First-principles data

formula & symmetry & method & reciprocal of the direction-averaged inverse hole effective mass [m0] \\
\hline
ordered W0.5Mo0.5Te2 & Cc & optB88-vdW & 1.327 \\